DFT results

[MACE-MPA-0+D3(BJ) (machine-learned potential)] ZrPtS2Se2 (Pm): volume = 21.7 Å³/atom